{"compound": "Co4PdSe8", "space_group": "I-4m2", "system": "neutral vacancy on the selenium sublattice (V_Se) (4-fold site), 26 atoms per supercell", "method": "HSE12s", "DOS near EF (about ±0.4 eV) [states/eV per atom]": 0.293}
{"compound": "Y2CrMnO6", "space_group": "P2_1/c", "system": "neutral chromium-on-yttrium antisite defect (Cr_Y), 40 atoms per supercell", "method": "HSEsol", "remark": "not the ground state", "calculated largest energy gap near the Fermi level [eV]": 2.108, "calculated energy gap between occupied and unoccupied states [eV]": 2.108, "total spin magnetic moment of the cell [μB]": 31, "largest local spin magnetic moment μ_spin [μB]": 3.481}
{"compound": "Ca2TaPt3Ge4", "space_group": "P-4m2", "system": "neutral vacancy on the platinum sublattice (V_Pt) (5-fold site), 30 atoms per supercell, pure elements as reference", "method": "DFT (r2SCAN)", "formation energy E_f [eV]": 1.8}
{"compound": "Sn3Ge3S4Te2", "space_group": "Cm", "method": "SG4", "remark": "doubtful: it includes the strain energy of another functional's geometry", "E_f [eV atom⁻¹]": -0.3}
{"compound": "Pd2CoNiSb8", "space_group": "P-1", "method": "r²SCAN+rVV10", "E_f [eV atom⁻¹]": -0.2}
{"compound": "FeCoNiAl", "space_group": "F-43m", "system": "neutral Al-on-Ni antisite, 32-atom cell", "method": "DFT (r2SCAN)", "DOS near EF (about ±0.4 eV) [states/eV per atom]": 0.632, "spin polarisation in the vicinity of the Fermi level [%]": -58.46, "total spin magnetic moment of the cell [μB]": 41.6, "largest local spin magnetic moment μ_spin [μB]": 3.181}
{"compound": "Sr4HfO6", "space_group": "R-3c", "system": "neutral vacancy on the strontium sublattice (V_Sr) (6-fold site), 44 atoms per supercell", "method": "hybrid DFT (HSE06)", "remark": "doubtful: the step to a band edge, which was taken from another method's bands, may not hold here", "calculated energy gap between occupied and unoccupied states [eV]": 0.000}
{"compound": "InGa6AlN8", "space_group": "F-43m", "system": "neutral copper interstitial (Cu_i), 32 atoms per supercell", "method": "DFT (r2SCAN)", "remark": "doubtful", "total spin magnetic moment of the cell [μB]": 0.220, "largest local spin magnetic moment μ_spin [μB]": 0.017}
{"compound": "Cd3Zn2S4Te", "space_group": "Imm2", "system": "neutral vacancy on the cadmium sublattice (V_Cd) (site 1 of 3), 30 atoms per supercell, pure elements as reference", "method": "DFT-PBEsol", "formation energy E_f [eV]": 1.9}
{"compound": "CsInBr3", "space_group": "R-3", "system": "neutral Br vacancy, 30-atom cell, from the pure elements", "method": "r²SCAN+D4+SOC", "remark": "doubtful: it includes the strain energy of another functional's geometry", "formation energy E_f [eV]": 2.5}
{"compound": "HfCrP", "space_group": "P-62m", "system": "(10-10) surface, 22.7 Å film", "method": "DFT-PBEsol", "E_surf [J m-2]": 2.6}
{"compound": "Cd2MnNbO6", "space_group": "C2", "method": "MACE-MPA-0 (machine-learned potential)", "remark": "not the ground state", "Debye temperature from elastic constants [K]": 412.7}
{"compound": "ZnSiN2", "space_group": "R3m", "system": "neutral interstitial silicon (Si_i), 28 atoms per supercell", "method": "DFT (LDA)", "calculated largest energy gap near the Fermi level [eV]": 1.418, "calculated energy gap between occupied and unoccupied states [eV]": 1.418}
{"compound": "Pd2AuTe6(10-10)", "space_group": "P-31m", "system": "12.3 Å thick layer", "method": "DFT (r2SCAN)", "E_surf [J m-2]": 0.6}
{"compound": "LuHCl", "system": "neutral vacancy on the chlorine sublattice (V_Cl) in a sheet, 24 atoms per supercell", "method": "optB88-vdW", "remark": "doubtful", "E_vac − EF [eV]": 3.9}
{"compound": "Ta2VRh", "space_group": "P4_2/mmc", "system": "tungsten replacing tantalum (W_Ta), substituted fraction x = 1/16", "method": "hybrid DFT (HSE06)", "energy of substitution [eV]": 0.6}